DFT results

compound, symmetry, system, functional, calculated VBM–CBM gap [eV], observed
PtAl3 (100) surface, Pnma, 6.8 Å slab, HSE12s, 0.0, -
TiTaWRu, P4mm, "(110) surface, 13.3 Å film", GGA-PBEsol, 0.0, -
Bi3SbS6, -, "(110) surface slab, thickness: approx. 8 Å, indexing: ordered cell, substitution: O for outermost S", GGA-PBEsol, 1.1, -
Na2PdSe2, Cmc21, -, optB88-vdW, 0.7, -
Zr4I8BrCl3, Cm, -, r²SCAN+D3(BJ), 0.3, -
Sn2HfF8, C2/m, "2D form, number of layers: 1", HISS, 6.4, -
Al2O3 (001) surface, C2/c, 11.6 Å slab, optPBE-vdW, 3.7, bulk Al2O3 (phase not stated): band gap 8.7 eV (approximate value)
CaGa2Al, Pnma, -, HSE06, 0.0, -